Crystal & Case & Functional & Remark & Mean bond length ⟨r⟩ of the stretching bonds [Å] \\
\hline
Ge(100)-(2×1)-H phase with all dimers doubly occupied as H–Ge–Ge–H & band of the C-H stretch of CH3 bonded to N (the lower in wavenumber of 2 such; one mode per cell) at the reacting site after the step Ge-H* + Hf(NEtMe)4 → Ge-NEtMe* + HfH(NEtMe)3, 1.3 nm² cell & rev-vdW-DF2 & the product may have lower forms & 1.112 \\